DFT results

Formula; Space group; Theory; Remark; Electronic thermal conductivity κe at 300 K estimated using the Wiedemann-Franz law [W m⁻¹ K⁻¹]; K/G; P-wave velocity VP [km s⁻¹]; Shear-wave speed cs [km s⁻¹]; Average sound velocity [km s⁻¹]; Debye temperature [K]; κph,min [W m⁻¹ K⁻¹]
Pt2CuAl; P4/mmm; DFT-r2SCAN; metallic, and in good metals electrons carry most of the heat; 66; 2.37; 4.84; 2.52; 2.82; 350; 0.96